optB88-vdW//rev-vdW-DF2 run on the reaction SiF* → F* + Si* on Si-terminated CoSi2(111) (remark: the same calculation in rev-vdW-DF2 missed its lab check; the saddle has no imaginary mode on a rigid slab) finished: reaction barrier measured from the adsorbed reactant = 0.78 eV
optB88-vdW//rev-vdW-DF2 run on elementary step CH3OH* + * → CH3* + OH* on Al-terminated Al3Ti(110) (remark: the same calculation in rev-vdW-DF2 missed its lab check) finished: reaction barrier measured from the adsorbed reactant = 1.08 eV, saddle-point energy with respect to the gaseous reactant = 0.37 eV
RPBE//rev-vdW-DF2 run on CH2C(O)CHC(CH)O* dissociation to CH2C(O)CHC(C)O* + H* at the (0001) surface of cobalt finished: reaction barrier measured from the adsorbed reactant = 0.70 eV
RPBE//rev-vdW-DF2 run on CHCHCHCHCCHC* dissociation to CCHCHCHCCHC* + H* at the (111) surface of rhodium finished: reaction barrier measured from the adsorbed reactant = 0.49 eV